Calculated properties

With r²SCAN ΔSCF on r²SCAN+rVV10 geometries, we obtain for a Co atom (in C11H10Co2O5; bonded to 4 C, and to 3 Al of the surface) of the adsorbed product of the step CCTBA → CO* + C11H10Co2O5* (CCTBA dissociates at its Co-C bond) on adsorbate-free Al (111) facet (at a coverage of 0.91/nm²) (remark: not checked against measurements; the product may have lower forms; less sure for a transition metal in a compound) a core-level Co 2p3/2 binding-energy shift (relative to Co bonded to 5 C and Co in gaseous CCTBA, after adding the adsorbate-free surface's work function) of -3.07 eV, an initial-state part of the Co 2p3/2 shift (relative to Co bonded to 5 C and Co in gaseous CCTBA, after adding the adsorbate-free surface's work function) of -0.80 eV and a final-state (screening) part of the Co 2p3/2 shift (relative to Co bonded to 5 C and Co in gaseous CCTBA, after adding the adsorbate-free surface's work function) of -2.27 eV.

With PBEsol ΔSCF on r²SCAN+rVV10 geometries, we obtain for a surface Co atom (bonded to 7 Si, and to I of the adsorbate; 0.6 Å below the adsorbate-free surface's top heavy atom) beside reacted TiI4 (split into I3Ti (on Co and Si) and I (on Co and Si)) on pristine CoSi2(111) terminated by a complete Si–Co–Si triple layer (at a coverage of 0.91/nm²) (remark: its lab check passed, but had no case like this; other products may be lower) a core-level Co 2p3/2 binding-energy shift (relative to the substrate's own line) of -0.18 eV.

With PBEsol ΔSCF on r²SCAN+rVV10 geometries, we obtain for a surface Co atom (bonded to 9 Co, and to 2 F of the adsorbate; 0.1 Å above the adsorbate-free surface's top heavy atom) beside the adsorbed product of the step WF5* → WF4* + F* (earlier: WF6 dissociates at its bond to F) on adsorbate-free Co (0001) facet (at a coverage of 1.19/nm²) (remark: its lab check passed, but had no case like this; the product may have lower forms; about the mean of a spin-split line) a core-level Co 2p3/2 binding-energy shift (relative to the substrate's own line) of -0.15 eV.

With r²SCAN ΔSCF on r²SCAN+rVV10 geometries, we obtain for a Co atom (bonded to 4 C, and to N and 2 Ta of the surface) of intact adsorbed CoCp2 on bare cubic TaN(100), distorted (coverage 0.65 per nm²) (remark: not checked against measurements; the thin slab distorts; the surface is metastable, as it has a lower form; partly dissociated, with a bond stretched by over 18%; the slab is probably too thin, so it may be 0.4 eV off; less sure for a transition metal in a compound) a core-level Co 2p3/2 binding-energy shift (relative to Co bonded to 7 C in gaseous CoCp(CO)2, after adding the adsorbate-free surface's work function) of -5.21 eV, an initial-state part of the Co 2p3/2 shift (relative to Co bonded to 7 C in gaseous CoCp(CO)2, after adding the adsorbate-free surface's work function) of -2.04 eV and a final-state (screening) part of the Co 2p3/2 shift (relative to Co bonded to 7 C in gaseous CoCp(CO)2, after adding the adsorbate-free surface's work function) of -3.17 eV.